Simulation summary

* Rb3KZn2Ge2 (Pm), Ba substituting for Rb (site 3 of 3), 1 in 12: MACE-MPA-0 (machine-learned potential) substitution energy E_sub -0.49 eV
* Hf3NbC2Si2 (P3m1), (11-20) surface, 6.4 Å film: PET-OMat-S (machine-learned potential) surface energy γ 1.96 J/m^2
* BaZrIr (P4/nmm), (100) surface, 14.0 Å film: r2SCAN+SOC calculated electronic band gap 0.00 eV
* Ag3NO3Se (No. 161), Au(Ag) center, 1 of 12 replaced: PBEsol substitution energy E_sub 0.31 eV